Calculated properties

## PbFCl-type BaFCl, (100) surface plane, t_film = 11.1 Å
PET-OMAD-S (machine-learned potential) results
surface energy γ: 0.45 J m⁻²

## YNbO4 (yttrium niobate) [No. 4], (001) surface plane, t_film = 5.3 Å
SevenNet-l3i5 (machine-learned potential) results
surface energy γ: 1.59 J m⁻²

## ScAlN2 [No. 123], (110) surface plane, t_film = 10.7 Å
PBEsol results
surface energy γ: 1.15 J m⁻²

## Rh3Co2Al5 [No. 12], (100) surface plane, t_film = 12.0 Å
SevenNet-0 (machine-learned potential) results
surface energy γ: 2.26 J m⁻²

## FeNi2 [I4/mmm], (110) surface, 7.1 Å film
EAM (force field) results
surface energy γ: 1.76 J m⁻²

## HfNi3 [No. 194], (0001) surface plane, t_film = 10.7 Å
PBEsol results
remark: doubtful: it includes the strain energy of another functional's geometry
surface energy γ: 2.32 J m⁻²

## GaAl2SbAs2 [I-4m2], (100) surface, 4.2 Å film
r2SCAN results
surface energy γ: 0.58 J m⁻²

## YScAlN3 [No. 156], (11-20) surface plane, t_film = 6.4 Å
PBE results
surface energy γ: 1.75 J m⁻²